DFT results

r²SCAN gives CaBeO2 in P2_1/c an atomic volume of 10 Å³/atom.
PBEsol+U+V predicts that LiFeP2O7 (lithium iron(III) diphosphate) in C2 has a d character of the VBM (PBEsol+U+V) of 3 %, a mean U_LR of 6.55 eV and a linear-response inter-site V averaged over the ligands of 1.37 eV.
r²SCAN predicts that TlAg2SiTe4 in I-42m has an E_f of -0.2 eV/atom.
GGA-PBE gives Ti3Sb in Pm-3n a calculated density of 6.20 g/cm^3, a decomposition energy ΔEd (compound minus competing phases) of -26 meV per atom, a cohesive energy Ec of 5.01 eV/atom and a density of states at the Fermi energy of 1.83 per eV per atom.
r²SCAN predicts that Lu2PtS4 in Cmmm has a calculated density of 7.60 g/cm^3 and a cohesive energy Ec of 5.40 eV/atom.
r²SCAN predicts that VMn2P in Fm-3m has an atomic volume of 11 Å³/atom.
HSE predicts that As2O3 in C2 has a calculated minimum vertical gap between the valence and conduction bands of 5.19 eV. As measured, As2O3 (monoclinic, P21/c) has a band gap of 4.0 eV.
r2SCAN+D4 predicts that Li2Te (dilithium telluride) in P6_3/mmc has an E_f of -1.1 eV/atom. Experiment gives Li2Te (Fm-3m) a formation enthalpy of -85 kcal/mol, or -1.23 eV/atom (298 K).
r2SCAN+U predicts that MnPd2O6 in Pm has a maximum local moment m_max of 2.64 μ_B, a net magnetization of 0.00 T and a ferromagnetic stabilization energy relative to the lowest competing magnetic order of -11 meV per magnetic atom.
r2SCAN+rVV10 predicts that Na3CuSeCl2 in R-3m has an E_f of -1.5 eV/atom.
GGA-PBE gives TaOs3 in Pm-3m a bulk modulus K of 335 GPa.
r²SCAN gives Cs2Hg2I5Br in P1 a total magnetic moment per atom of 0.0 Bohr magnetons per atom.
r2SCAN+rVV10 gives TlCu2Br3 in Cmcm a bulk modulus K of 25 GPa.
r²SCAN predicts that Sr2Mn2CuSb4 in P4mm has a calculated density of 5.94 g/cm^3, a decomposition energy ΔEd (compound minus competing phases) of 46 meV per atom, a cohesive energy Ec of 3.32 eV/atom and a density of states at the Fermi energy of 0.33 per eV per atom.
r²SCAN predicts that cadmium thiogallate (CdGa2S4) has a calculated density of 3.95 g/cm^3, a decomposition energy ΔEd (compound minus competing phases) of -30 meV per atom and a cohesive energy Ec of 3.50 eV/atom. When it is measured, the density is 4.03 g/cm³ (defect chalcopyrite).
GGA-PBE gives FeB-type hafnium monosilicide in Pnma a shear modulus μ of 94.2 GPa and a Young's modulus of 234 GPa.